Computed values

With r²SCAN+rVV10, we obtain for the reaction Ga* + 3 F* + 2 Sn(acac)2(g) → Ga vacancy + GaF(acac)2(g) + 2 SnF(acac)(g) at a top Ga atom (originally bonded to 6 F) on hexacoordinate site on the (01$\bar{1}$2) face of GaF$_{3}$ (A = 2.01 nm² per surface cell) (remark: this method missed its lab check on which materials etch) an overall reaction energy per atom removed of 3.08 eV. With r²SCAN on HSE06 geometries, we obtain for the $\mathrm{Y_{Ti}}$ defect in anatase TiO$_{2}$ [I4$_{1}$/amd] (charge 0, spin 1/2, about C2v symmetry, nucleus: O with 3 Ti at 1.91 to 2.00 Å, 2.67 Å from the atom with the most spin, mean of 4 alike) (remark: a lower, rearranged state exists) a ∫(ρ↑ − ρ↓) dV over the atom's Voronoi cell of 0.046 electrons.